Computed values

compound, system, functional, remark, "ΔE_B(O 1s, initial state) with respect to the pristine-film O average [eV]", "initial-state contribution to the O 1s binding energy shift, referenced to the same atom with no defect present [eV]"
amorphous InGaZnO4 of low density (5.24 g/cm³), "O atom (bonded to 1 In, 1 Ga and 1 Zn; 3.87 Å from the defect) at interstitial H (charge +1; as a hydroxyl; nearest metals Ga at 2.3 Å, Zn at 2.5 Å, In at 2.6 Å, Ga at 2.8 Å and Zn at 3.4 Å)", r2SCAN meta-GGA, "not checked against measurements; a learned potential made the glass; includes a lasting rearrangement of the glass; without the cell's charged background, about 0.2 eV higher per unit of positive charge; with the core hole its sign may differ", -0.03, 0.14
amorphous oxide with a metal composition of In:Ga:Zn = 1:1:2, "O atom (bonded to 2 In, 1 Ga and 1 Zn; 3.37 Å from the defect) at interstitial H (charge -1; as a hydroxyl; nearest metals Zn at 2.3 Å, Zn at 2.3 Å, Ga at 2.5 Å, Ga at 2.8 Å and In at 3.0 Å)", r2SCAN meta-GGA, "not checked against measurements; a learned potential made the glass; metals trap two of the electrons, and in HSE06 such forms are almost never as stable as charge +1; without the cell's charged background, about 0.2 eV higher per unit of positive charge; with the core hole its sign may differ", 0.14, -0.23
amorphous ternary oxide containing indium and zinc in a mole ratio of 1 to 2, "O atom (bonded to 3 In and 1 Zn; 2.42 Å from the defect) at an O vacancy (charge 0; the missing O was bonded to 2 In and 2 Zn; nearest metals In at 1.5 Å, Zn at 1.9 Å, In at 2.6 Å, Zn at 3.0 Å and Zn at 3.0 Å)", r2SCAN meta-GGA, not checked against measurements; a learned potential made the glass; with the core hole its sign may differ, 0.33, 0.34